First-principles data

Compound; Space group; System; Method; Remark; Result
TaNi4Ga; C2/m; (100) surface, 8.5 Å film; r²SCAN+rVV10; -; electron work function 4.82 eV
HfSiO4; I41/amd; W substituting for Si, 1 in 8; DFT-HSE06; -; "cell length a 6.610 Å; c lattice constant 6.061 Å; mean dopant–neighbour distance over the 4 closest atoms 1.866 Å; relative variation of the volume per atom 2.293 %"
TaNiGa; -; (110) film, about 12 Å thick; r²SCAN-L; -; electron work function 4.30 eV
shcherbinaite (divanadium pentoxide); -; P substitutional on O (1-fold site), substituted fraction x = 1/20; HLE17; -; "total spin magnetic moment of the cell 4.998 μB; maximum local spin moment 1.664 μB"
Pd₂Sc₃Zn(110) surface; P4/mmm, #123; 4.7 Å slab; DFT (LDA); doubtful; D(E) averaged from about 0.2 eV below to about 0.2 eV above EF 0.868 states/eV per atom
GaIrZr₄; I422, #97; -; DFT-r2SCAN; -; "cell length a 6.666 Å; c lattice constant 5.414 Å; mass per unit volume 8.652 g/cm3; ⟨dNN⟩ 2.800 Å; smallest interatomic separation 2.707 Å"
CoPt3; Pm-3m; Hf substituting for Co, 1 in 8; DFT-r2SCAN; -; "cell length a 3.890 Å; mean dopant–neighbour distance over the 12 closest atoms 2.784 Å; relative variation of the volume per atom 1.593 %"
Ni₂ScYZn(010) surface; Imm2, #44; 10.4 Å slab; DFT-r2SCAN; -; γ_surf 1.57 J/m²